Simulation summary

OH-terminated α-cristobalite SiO$_2$(101) bearing 4.9 single Si–OH groups per square nanometer, C atom (in C7H9O3Ru; bonded to 3 H and C) of the adsorbed product of the step O-Ru(EtCp)* + O3 → O-Ru(EtCpO3)* (earlier: Ru(EtCp)(dmpd) binds at O-H and loses dmpd as Hdmpd; dmpd = 2,4-dimethylpentadienyl), 0.61 nm⁻² coverage / HSE06 ΔSCF on r2SCAN+rVV10 geometries (remark: not checked against measurements; the product may have lower forms) / core-level C 1s binding-energy shift (relative to C bonded to 3 H and C in gaseous Ru(EtCp)(dmpd), 1.52 Å from its heavy neighbour) -0.29 eV